First-principles data

A Hf atom (in Cl2Hf; bonded to 2 Cl, and to 3 O of the surface) of the adsorbed product of the step O-H* + O-HfCl3* → (O)2HfCl2* + HCl (earlier: HfCl4 binds at O-H and loses Cl as HCl) on hydroxylated (001) face of monoclinic-phase HfO2 bearing 7.6 bridging OH groups per square nanometer (adsorbed at an areal density of 0.95/nm²) was studied in HSE06 ΔSCF on r²SCAN+rVV10 geometries (remark: its lab check passed, but had no case like this; its calibration, in a metal, may not carry over; the product may have lower forms; less sure for a transition metal in a compound), where its core-level Hf 4f7/2 binding energy (from the vacuum level of the adsorbate-free surface, calibrated to one measured line) equals 21.65 eV.